Simulation summary

Be2Si2P3Bi (C2) by r2SCAN → conduction-band effective mass 0.24 m_e